Computed values

compound  symmetry  case  functional  surface energy [J m⁻²]
TaScN₂  P6₃/mmc  (0001)-oriented surface  DFT (r2SCAN)  3.2